DFT results

Na5NbO5 [C2/c]; r2SCAN meta-GGA; κL along the highest-κ direction at 300 K (r2SCAN, BTE): 3.83 W m-1 K-1